{"formula": "hydroxylated m-HfO₂(1̄11) with terminal and bridging OH coverages of 2.3 and 2.3 nm⁻²", "case": "surface Hf atom (bonded to 6 O, and to Cl of the adsorbate; 1.8 Å below the adsorbate-free surface's top heavy atom) beside the adsorbed product of the step O-HfCl3* + H2O → O-HfCl2(OH)* + HCl (earlier: HfCl4 binds at O-H and loses Cl as HCl), adsorbed at an areal density of 0.76/nm²", "xc": "HSE06 ΔSCF on r2SCAN+rVV10 geometries", "remark": "its lab check passed, but had no case like this; the product may have lower forms; less sure for a transition metal in a compound", "ΔE_B(Hf 4f7/2) relative to the substrate line [eV]": 0.21}